Simulation summary

hybrid DFT (HSE06) gives FeRu2Sn3 [Imma] (remark: doubtful: it includes the strain energy of another functional's geometry) a mixing energy relative to FeSn and RuSn in the P6/mmm structure of -179.3 meV per atom.